AcHFI (R3m) was studied in LMBJ, where its average electron effective mass equals 1.14 m_e.

Within HSE, CsSrSb (P4/nmm) is found to have an average electron effective mass of 0.23 m_e.

Within r²SCAN, Mg2TiGeO6 (C2/m) (1 + 1 superlattice) (remark: doubtful) is found to have an average electron effective mass of 1.29 m_e.

Within HSE, ordered KAl0.5In0.5Sb (P2_1/m) (4 + 4 superlattice) is found to have an average electron effective mass of 0.20 m_e.

Within DFT-LDA, ordered CdSi0.5Ge0.5N2 (I-4) (3 + 3 superlattice) is found to have an average electron effective mass of 0.23 m_e.

Within GGA-PBEsol, zirconium germanate (I4_1/amd) is found to have an average electron effective mass of 0.57 m_e.

ZnGa2Se2S2 (Cmm2) (1 + 1 superlattice) was studied in HLE17, where its average electron effective mass equals 0.23 m_e.

ordered ZnSe0.25Te0.75 (R3m) was studied in PBEsol+U, where its average electron effective mass equals 0.10 m_e.

Within r²SCAN, Cs2TeSeS4 (P1) is found to have an average electron effective mass of 1.07 m_e.

Within HSE, NaCuClI (P3m1) is found to have an average electron effective mass of 0.28 m_e.

ordered Hf0.5Zr0.5RuN2 (P2/m) was studied in DFT-LDA (remark: doubtful: the gap is so narrow that the bands may be inverted), where its average electron effective mass equals 0.20 m_e.

Within mTASK, Ge4SeSTe2 (Pm) (1 + 1 superlattice) is found to have an average electron effective mass of 0.22 m_e.

MgAs2 (I4_122) was studied in SG4, where its average electron effective mass equals 0.12 m_e.

Within N12, Mg2PN3 (Cmc21) is found to have an average electron effective mass of 0.42 m_e.

Ag2ScInS4 (P222_1) (2 + 2 superlattice) was studied in GGA-PBEsol, where its average electron effective mass equals 0.29 m_e.

Within DFT-LDA, ordered Ba0.5Sr0.5MgO4 (C2) (1 + 1 superlattice) is found to have an average electron effective mass of 1.48 m_e.

Within AM05, K2AlRhSeS3 (Cm) (1 + 1 superlattice) is found to have an average electron effective mass of 0.52 m_e.

Within r²SCAN, ordered TlAlPSb0.5As0.5 (Pmm2) (1 + 1 superlattice) is found to have an average electron effective mass of 0.04 m_e.

Within GGA-PBEsol, β-CuCNS (R3m) is found to have an average electron effective mass of 1.32 m_e.

Within GGA-PBEsol, LiBa2CuO4 (P4/mmm) (remark: doubtful: the gap is so narrow that the bands may be inverted) is found to have an average electron effective mass of 1.39 m_e.

Within r²SCAN, Cu4TiGeS6 (Cm) is found to have an average electron effective mass of 0.65 m_e.

Within r²SCAN, ordered SrMg0.5Zn0.5PF (P-4m2) (1 + 1 superlattice) is found to have an average electron effective mass of 0.39 m_e.

Within WC, TiS2 (I-42d) is found to have an average electron effective mass of 1.27 m_e. When TiS2 (C6, P-3m1) is measured, the electron mass is 1.5 m_e (single crystal, 9e+20 carriers per cm³, 298 K, n-type, Ti-rich).

Within SG4, KAlSb (C2/m) is found to have an average electron effective mass of 0.31 m_e.

Within rSCAN, SrCaMgH6 (P-3m1) (2 + 2 superlattice) is found to have an average electron effective mass of 0.49 m_e.

Within r²SCAN+D3(BJ), ordered Cd0.5Hg0.5CN2 (R-3m) (2 + 2 superlattice) is found to have an average electron effective mass of 0.86 m_e.

Within mBJ, alpha-silver aluminate is found to have an average electron effective mass of 0.56 m_e.

RuPSe (P2_1/c) was studied in mTASK, where its average electron effective mass equals 1.10 m_e.

GaBiAl2O6 (R3) (1 + 1 superlattice) was studied in r²SCAN, where its average electron effective mass equals 0.60 m_e.

aluminum niobate (Fd-3m) was studied in MS2, where its average electron effective mass equals 1.95 m_e.

Within optB88-vdW, YLuAg2Te4 (P-3m1) (1 + 1 superlattice) is found to have an average electron effective mass of 0.54 m_e.

Within r²SCAN, RbScSeS (Pc) (2 + 2 superlattice) (remark: doubtful) is found to have an average electron effective mass of 0.84 m_e.